First-principles data

## HgCd2MgTe4 (P3m1, trigonal)
PET-MAD-S 1.6+D3(BJ) (machine-learned potential) results
formation energy per atom: -0.58 eV per atom

## Sn5Sr (P6/mmm, hexagonal)
rev-vdW-DF2 results
formation energy per atom: -0.24 eV per atom

## AlGa6La (P4/mmm, tetragonal)
r²SCAN+SOC results
formation energy per atom: -0.35 eV per atom

## AuRh2Ge (P4/mmm, tetragonal)
r²SCAN+rVV10 results
formation energy per atom: -0.09 eV per atom

## antiperovskite AuCa3N
DFT (r2SCAN) results
formation energy per atom: -0.85 eV per atom

## SnInTlHgI4 (Cm, monoclinic)
r²SCAN+SOC results
formation energy per atom: -0.59 eV per atom

## Au2Sb (Fm-3m)
r²SCAN+D3(BJ)-ATM results
formation energy per atom: 0.11 eV per atom

## Si2Te5 (C2/m, monoclinic)
WC results
remark: doubtful: it includes the strain energy of another functional's geometry
formation energy per atom: 0.14 eV per atom

## AlNi2Sc (P6_3/mmc, hexagonal)
DFT (PBEsol) results
formation energy per atom: -0.60 eV per atom

## HgSnSe (Cmme)
hybrid DFT (HSE06) results
remark: doubtful: it includes the strain energy of another functional's geometry
formation energy per atom: -0.25 eV per atom

## Zr3N2 (R3m, rhombohedral)
r²SCAN+rVV10 results
formation energy per atom: -1.62 eV per atom

## Ba2SrAu3O6 (C2/m)
hybrid DFT (HSE06) results
formation energy per atom: -1.23 eV per atom